Simulation summary

RPBE//rev-vdW-DF2 run on adlayer of AlCl on the Al-terminated (10-11) surface of Ni2Al3, 1.21 nm² cell (remark: not checked against measurements; at best metastable in rev-vdW-DF2) finished: average E_ads at 10.8 adsorbates/nm², negative for exothermic adsorption = -1.25 eV
rev-vdW-DF2 run on NO adsorbed on Ir(100), 1.19 nm² cell finished: average E_ads at 11.8 adsorbates/nm², negative for exothermic adsorption = -2.39 eV, average E_ads at 13.4 adsorbates/nm², negative for exothermic adsorption = -2.29 eV
rev-vdW-DF2 run on an adlayer of MoO3 on Mo(321), 1.11 nm² cell (remark: not checked against measurements; at best metastable in rev-vdW-DF2) finished: average E_ads at 5.4 adsorbates/nm², negative for exothermic adsorption = -6.44 eV
r2SCAN+rVV10//rev-vdW-DF2 run on adlayer of iPr-dad on Al-terminated NiAl(100), 1.49 nm² cell, iPr-dad: 1,4-diisopropyl-1,4-diazabutadiene (remark: not checked against measurements; a forced packing, past saturation) finished: average E_ads at 2.7 adsorbates/nm², negative for exothermic adsorption = -2.82 eV